At the transition-state theory on HSE06-D3(BJ)//r²SCAN+rVV10 level, the reaction O-H* + Ru(EtCp)2 → O-Ru(EtCp)* + EtCpH (Ru(EtCp)2 = bis(ethylcyclopentadienyl)ruthenium) at a full inhibitor layer of phenylphosphonic acid (bound by PhPO3H2 + OH* → PC6H6O3* + H2O; 3.4 per nm²) on amorphous SiO2 with 4.1 OH per nm² (1.45 nm² cell, gas at 10 Pa) (remark: not checked against measurements; a structure isn't fully relaxed; from a constrained structure, not a true saddle; one patch of a glass that a learned potential made; the slab has a lower form; with estimated vibrations) shows a log10 of the rate constant of the reaction from the adsorbed state in s⁻¹ (250 °C) of -88.4.
At the transition-state theory on rev-vdW-DF2//r²SCAN+rVV10 level, the reaction O-H* + MoCl5 → O-MoCl4* + HCl at a full inhibitor layer of trimethoxy(propyl)silane (bound by Si(nPr)(OMe)3 + H* → SiC5H13O2* + CH4O; 1.6 per nm²) on amorphous Ta2O5 with 4.7 OH per nm² (1.27 nm² cell, gas at 10 Pa) (remark: not checked against measurements; one patch of a glass that a learned potential made; the slab has a lower form; with estimated vibrations) shows a log10 of the net rate per site in s⁻¹, ignoring competing reactions (250 °C) of -2.7, a log10 of the net rate per site in s⁻¹, ignoring competing reactions (400 °C) of -2.2 and a log10 of the net rate per site in s⁻¹, ignoring competing reactions (550 °C) of -1.9.
According to rev-vdW-DF2//r²SCAN+rVV10, MoCl5 adsorbed on a full inhibitor layer of 1,2-ethanedithiol (bound by ethanedithiol → C2H5S2* + ½ H2; 3.4 per nm²), less one molecule per cell, on bare W(110) surface (slab cell with a surface area of 1.48 nm²) (remark: not checked against measurements; the inhibitors move aside, over an unknown barrier) has a molecular adsorption energy (negative if bound) of -5.22 eV.
At the transition-state theory on r²SCAN+rVV10 level, bis(cyclopentadienyl)nickel adsorbed on a-Si3N4 slab terminated by NH2 (4.3 nm⁻²) and NH (4.3 nm⁻²) (slab cell with a surface area of 1.16 nm²) (remark: not checked against measurements; one patch of a glass that a learned potential made; the slab has a lower form) shows a Arrhenius activation energy of molecular desorption (250 °C) of 0.60 eV, a log10 of the prefactor of molecular desorption in s⁻¹ (250 °C) of 16.4, a log10 of the rate constant of molecular desorption in s⁻¹ (150 °C) of 9.1, a log10 of the rate constant of molecular desorption in s⁻¹ (250 °C) of 10.5, a log10 of the rate constant of molecular desorption in s⁻¹ (350 °C) of 11.5 and a log10 of the rate constant of molecular desorption in s⁻¹ (450 °C) of 12.1.